| Crystal | Symmetry | Theory | Electronic density of states near the Fermi level (within about 0.2 eV) [states/eV per atom] |
|---|---|---|---|
| Au4Ag2In3 | C2/m | hybrid DFT (HSE06) | 0.259 |